Calculated properties

formula; system; functional; remark; result
low-density non-crystalline InGaZnO4 (mass density 5.53 g/cm³); "In atom (neighbours O at 2.11, 2.17, 2.18 and 2.27 Å; H at 1.81 Å; nearest metal Zn at 3.00 Å; 1.81 Å from the defect) at an O vacancy holding two H (charge 0; as two H on metals; the missing O was bonded to 4 In; nearest metals In at 2.1 Å, In at 2.3 Å, In at 2.3 Å, In at 2.5 Å and Zn at 3.5 Å)"; LAK ΔSCF on r2SCAN geometries; "not checked against measurements; a learned potential made the glass; the structure isn't a minimum in HSE06"; core-level In 3d binding-energy shift (relative to its element's mean in the defect-free film) 0.09 eV
amorphous InGaZnO4 capped with amorphous SiO2; "In atom (bonded to 4 O at 1.96 to 2.17 Å; 6.0 Å from the defect's centre; 0.3 Å into the amorphous SiO2 from the interface) at an O vacancy with added N (charge +3; spin moment 2 μB; 0.2 Å into the amorphous InGaZnO4 from the interface) in a stack"; HSE06 ΔSCF; "atoms' shifts narrowly missed their lab check; one small model of the interface; the mean of any spin-split line; includes a wider rearrangement of the stack; atoms move off their sites; includes this model's interface dipole"; core-level In 3d binding-energy shift (relative to the mean line inside the amorphous InGaZnO4 without the defect) 1.58 eV
amorphous In-Ga-Zn oxide (In:Ga:Zn = 10:1:1); "In atom (neighbours O at 2.13, 2.13, 2.18, 2.22, 2.23 and 2.29 Å; nearest metal Ga at 3.10 Å), defect-free, quenched sample 2"; r2SCAN ΔSCF; "not checked against measurements; a learned potential made the glass"; core-level In 3d binding-energy shift (relative to its element's mean in the defect-free film) 0.16 eV
amorphous In2O3; "In atom (neighbours O at 2.08, 2.17, 2.24, 2.30 and 2.62 Å; H at 1.81 Å; nearest metal In at 3.21 Å; 1.81 Å from the defect) at an O vacancy holding one H (charge +1; as H on metal; the missing O was bonded to 4 In; nearest metals In at 2.0 Å, In at 2.5 Å, In at 2.6 Å, In at 3.0 Å and In at 3.7 Å)"; r2SCAN ΔSCF; "not checked against measurements; a learned potential made the glass; without the cell's charged background, about 0.2 eV higher per unit of positive charge"; core-level In 3d binding-energy shift (relative to its element's mean in the defect-free film) 0.40 eV